At the EAM (force field) level, ordered Mo0.5W0.5Fe4 (Cmmm) shows a transverse speed of sound in a polycrystal of 2.983 km/s and an elastic Debye temperature of 428.1 K.
At the GGA-PBEsol level, MgCdSi2As4 (I-4) shows an energy of formation of -0.2 eV per atom.
At the GGA-PBEsol level, AuAg2In (I-4m2) shows a volume of 18 Å³ per atom.
According to GGA-PBEsol, Li3Nb3Fe2OsSn3 (Imm2) has a shear modulus (Hill average) of 79.88 GPa, a Young's modulus (Hill average) of 206.2 GPa, a highest zone-centre vibration of the computed cell of 473.2 cm⁻¹, an energy of mixing from LiNbFeSn and LiNbOsSn in the F-43m structure of 5.653 meV/atom, a Poisson's ratio (Hill average) of 0.290 and a longitudinal speed of sound in a polycrystal of 5.461 km/s.
According to optB88-vdW, Pb4Se2STe (Cmmm) (remark: doubtful: it includes the strain energy of another functional's geometry) has an energy of mixing from Pb4Se3Te and Pb4S3Te in the Cmmm structure of -7.324 meV/atom.
According to r²SCAN, CsI2 (C2/m) has a volume of 56 Å³ per atom.
At the HSE level, Ba2Cu2CoO2S2 (I4/mmm) (pressure: 3 GPa) shows a theoretical band gap of 0.0 eV.
At the PET-OMat-S+D3(BJ) (machine-learned potential) level, HgMg3Se3Te (P3m1) (+1.2% isotropic strain within the (11-20) plane) shows a volume of 28 Å³ per atom.
According to r2SCAN+D3(BJ), H4SnAs2F2 (C2/m) has a lowest optical phonon at the zone centre (negative if imaginary) of 45.44 cm⁻¹.
At the GGA-PBEsol level, Pd8Te (I4/mmm) (+2% [001] uniaxial strain, lateral dimensions fixed) shows a lowest optical phonon at the zone centre (negative if imaginary) of 66.46 cm⁻¹.
At the HSE level, Ba2Bi2O2Te3 (C2/m) shows a mean distance from Te to its 2 nearest neighbours of 3.124 Å.
According to r²SCAN, In2TaNbO8 (P2) (-1.5% isotropic strain within the (010) plane) has a lowest optical phonon at the zone centre (negative if imaginary) of 116.1 cm⁻¹, a mean electronic relative permittivity of 4.639 and a long-wavelength refractive index (mean over directions) of 2.154.